With DD-r2SCAN, we obtain for a Cl substitutional on N (Cl_N) in AlN (total magnetic moment 1 μB for q = +1 and 0 μB for q = 0, metastable configuration at q = 0) (remark: such values missed their lab check) a Franck–Condon relaxation energy in charge state +1 after a vertical transition from charge state 0 of 1.23 eV, a Huang-Rhys parameter for charge state +1, from the relaxed geometry of charge state 0 of 19, a 1D effective phonon energy ħΩ, charge +1, +1/0 CCD of 61 meV, a Franck–Condon relaxation energy in charge state 0 after a vertical transition from charge state +1 of 1.00 eV, a Huang-Rhys parameter for charge state 0, from the relaxed geometry of charge state +1 of 14 and a 1D effective phonon energy ħΩ, charge 0, +1/0 CCD of 63 meV.
Calculations on an In atom (neighbours O at 2.02, 2.15, 2.15 and 2.61 Å; nearest metal Ga at 2.94 Å; 2.02 Å from the defect) with the most spin in its sphere at an O vacancy with one H 2.4 Å away (charge 0; as H on metal; the missing O was bonded to 2 In, 1 Ga and 1 Zn; the metals nearest to the vacant site are In at 2.0 Å, In at 2.1 Å, Ga at 2.2 Å, Zn at 2.5 Å and Zn at 3.6 Å) in amorphous In-Ga-Zn-O (In:Ga:Zn = 1:3:2) with r²SCAN (remark: a learned potential made the glass; this form is never the stable one in HSE06) yield a s-projected atomic spin population (PAW sphere) of 0.145 electrons, a p contribution to the atom's net spin in its projector augmented-wave (PAW) sphere of 0.091 electrons and a net spin of d character in the atom's projector augmented-wave sphere of 0.001 electrons.
Calculations on polar orthorhombic Hf0.5Zr0.5O2 (space group 29) with a cation-site Ti fraction of 12.5% ((001) thin film under -2% biaxial strain, one quasirandom Hf14Zr14Ti4O64 supercell) with r²SCAN (remark: not checked against measurements) yield a computed E_gap (counting any defect levels) of 3.36 eV.
Calculations on the reaction Si-O + NH3 → Si-NH2 + H-O of one molecule with one Si-O bond in glassy SiO_x at x = 1.5 (Si44O66 structural model) (once reacted, at one 1.63-Å bond, selected as giving a low product energy, whose attacked Si carries 4 O and whose leaving O carries 2 Si set at 153° to the bond) with r2SCAN+rVV10 (remark: the glass is a bond-switching model) yield a separation between the Si under attack and the departing O of 2.69 Å, a distance from the molecule-derived N to the attacked Si site of 1.71 Å, an interatomic distance between the reacting molecule's N and the migrating H of 3.49 Å and a distance between the leaving O and the transferred H of 0.98 Å.
With PBEsol, we obtain for the band of the antisymmetric C-H stretch of CH3 bonded to Al (4 modes per cell) at the reacting site before the step AlMe2* → AlMe* + Me* (earlier: AlMe3 monomer dissociates at its bond to Me) on adsorbate-free amorphous InGaZnO4 (cell area 1.2 nm²) (remark: one small patch, and a learned potential made the glass) an average interatomic distance in the bonds that stretch of 1.107 Å.
With optB86b-vdW on r2SCAN geometries, we obtain for Ga diffusing by the vacancy mechanism in ScAl [Pm-3m] (substitutional on the Al site, paired with V_Al) (remark: not checked against measurements) an Eb(solute–vacancy), with Eb > 0 for attraction of 0.08 eV.
With optB86b-vdW on r2SCAN geometries, we obtain for Pd diffusing by the vacancy mechanism in Ti2AlN [P63/mmc] (substitutional on the Al site, paired with V_Al) (remark: the same calculation in r2SCAN missed its lab check; diffusion in real samples may be far faster) a Q with thermal equilibrium vacancies (relative to bulk Al) of 3.95 eV.
With harmonic transition-state theory on rev-vdW-DF2, we obtain for the surface reaction MoI4_ads → MoI3_ads + I_ads on Mo(110) with 7.1 × 10¹⁴ cm⁻² of preadsorbed CH3 (surface cell area 1.12 nm²) (remark: this method missed its lab check on clean surfaces' barriers; the layer rearranges into a higher form than its reference, and a lower one may exist; an adsorbed state may be short-lived; may be too fast, as any rise to the separated fragments isn't counted) a log10(kf/s⁻¹) at 200 °C of 6.9, a log10(kf/s⁻¹) at 300 °C of 7.9 and a log10(kf/s⁻¹) at 400 °C of 8.6.
Calculations on the aqueous cleavage of the Y-O bond of Y(OH)2(H2O)-OSi(OH)3 (a cluster model of a silicate of Y) by acid hydrolysis with H3O⁺ (3 further explicit waters, etchant at 1 mol/L, hydrolysis) with ωB97M-V/C-PCM//B3LYP-D4 (remark: this method missed its lab check; the metal has fewer neighbors than in many solids, so may react far more easily than its film; the metal may hold too few waters; ωB97M-V's barriers on metals are below measured ones; forms with a further bridge, which can be much lower, were left out) yield a largest free energy barrier at 25 °C measured from the reactants or any preceding minimum of 54.4 kJ/mol and a base-10 logarithm of the per-bond Eyring rate in s⁻¹ at 25 °C and an etchant concentration of 1 mol L⁻¹ of 3.3.
Calculations on the gas-phase dissociation MgCl(NEtMe) → Mg(NEtMe) + Cl with r2SCAN-D4//ωB97X-D3(BJ) (remark: not checked against measurements) yield a bond dissociation energy at 0 K of 4.82 eV.
Calculations on the intermediate in the aqueous cleavage of the Ge-Ge bond of Ge(GeH3)(OH)2-GeH3 (a cluster model of germanium) by HF (1 further explicit water, etchant at 1 mol/L, direct path with no adduct; at this point: with the bond broken and a new group on the center) with B3LYP-D4/C-PCM yield a d(Ge–Ge) for the bond to the leaving group of 4.112 Å, a new-bond length d(Ge–F) of 1.786 Å and an angle between the newly formed bond and the leaving-group bond of 153 deg.
Calculations on Si on C's site near the interface of nitrided SiO2 on the polar faces of 4H-SiC (5.8 Å into the 4H-SiC from interface 2, the C face, (000-1), of 4H-SiC against nitrided SiO2, at a site bonded to 4 Si) with HISS (remark: one site in one model; shallow levels aren't counted) yield an equilibrium charge state for EF = E_VBM of 4H-SiC of 1 e and a stable charge state for EF at the 4H-SiC conduction band minimum of 0.00 e.